Computed values

When Si6GeC5 in P31m is calculated with DFT-HSE06, the computed direct band gap is 2.266 eV.